Calculated properties

DFT (r2SCAN) run on tetragonal HfNi₂Si₂ (space group I4/mmm, No. 139), Ru-on-Hf substitution, sublattice concentration 1/5 finished: substitution energy E_sub = 3.1 eV
DFT (PBEsol) run on tetragonal Ti₂Ni₂CuAl₅ (space group P4/mbm, No. 127) finished: elastic constant C33 = 219.0 GPa, elastic constant C44 = 93.19 GPa, VRH Poisson's ratio = 0.280, vL (polycrystal) = 6.864 km s⁻¹, aggregate shear-wave velocity VS = 3.795 km s⁻¹, Debye temperature derived from elastic moduli = 521.3 K
MS1 run on orthorhombic barium titanate (space group C222₁, No. 20), As-on-O substitution (site 5 of 5), sublattice concentration 1/18 (remark: doubtful: it includes the strain energy of another functional's geometry) finished: substitution energy E_sub = 7.5 eV
PET-OMat-S+D3(BJ) (machine-learned potential) run on monoclinic ordered GaSe₀.₂₅S₀.₇₅ (space group C2/m, No. 12), 2D sheet, number of layers: 1 finished: cleaving energy = 0.3 J/m²
DFT (PBEsol) run on trigonal BaIrGeO₆ (space group P312, No. 149) (remark: not the ground state; doubtful) finished: enthalpy of formation = -1.6 eV/atom
SevenNet-0 (machine-learned potential) run on orthorhombic MgTbNi (001) (space group Cmcm, No. 63), thickness t = 5.9 Å finished: surface energy γ = 0.9 J/m²
SevenNet-l3i5 (machine-learned potential) run on orthorhombic RhNi₃Si₂ (010) (space group Pmc2₁, No. 26), thickness t = 6.9 Å finished: surface energy γ = 1.8 J/m²
r2SCAN+SOC run on orthorhombic Y₃GaSi₃ (space group Imm2, No. 44), neutral Ga-on-Si antisite defect (3-fold site), 35-atom supercell finished: D(E) averaged from about 0.4 eV below to about 0.4 eV above EF = 0.430 states/eV per atom